Pt3H2 [R-3c] by r²SCAN -> density 18.10 g/cm³, cohesive energy 4.20 eV/atom, states at Fermi level 0.46 per eV per atom